Simulation summary

According to HISS, the (110) surface of MgSc2Co [P4/mmm] (6.6 Å film) has a calculated band gap of 0.00 eV.
According to HSE06, the (100) surface of Sr2AuCu [P21/m] (11.5 Å film) has a calculated band gap of 0.00 eV.
At the HSE06 level, the (101) Bi₃Pd₄ surface [I4/mmm, #139] (3.5 Å thick film) shows a calculated band gap of 0.00 eV.
According to HSE06, the (100) GaLaRh surface [P4/nmm, #129] (4.3 Å thick film) has a calculated band gap of 0.00 eV.
At the vdW-DF3-opt1 level, the (101) surface of Ti4Ru5Al [P4/mmm] (6.0 Å film) shows a calculated band gap of 0.00 eV.
According to HSE06, NaCaNi4In4 [P-1] has a calculated band gap of 0.00 eV.
According to HSE03, a thin film exposing the (112̄0) face of AgBa₂Si (about 9 Å thick, orientation given in the ordered crystal's axes, with gold in place of the outermost silver) (remark: doubtful: a missing or small moment may come from starting with too little spin, or none) has a calculated band gap of 0.00 eV.
At the LDA level, a two-dimensional structure of GaInSe₂ [Pmm2, #25] (2-layer) shows a calculated band gap of 1.04 eV.
According to HSE06, LiO₃Ru [R3̄c, #167] has a calculated band gap of 0.00 eV.
At the HISS level, the (100) CoNa₃O₂ surface [P4₂/mnm, #136] (4.6 Å thick film) shows a calculated band gap of 2.33 eV.
At the PBEsol level, Ge₄Pd₅Pt₄ [I4/m, #87] shows a calculated band gap of 0.00 eV.
At the HSEsol level, Pb5STe4 [R-3m] shows a calculated band gap of 0.95 eV.
According to TPSS, the (001) B₄Mg surface [Pnma, #62] (7.4 Å thick film) has a calculated band gap of 0.00 eV.
At the r2SCAN+D3(BJ) level, the (001) Se₄Sr₅Te surface [I4/m, #87] (6.3 Å thick film) shows a calculated band gap of 2.84 eV.
At the HSE06 level, the (010) Ba₂O₆SrTa surface [C2/m, #12] (12.1 Å thick film) shows a calculated band gap of 0.00 eV.
At the HSE06 level, the (101) CrV₈ surface [I4/mmm, #139] (5.6 Å thick film) shows a calculated band gap of 0.00 eV.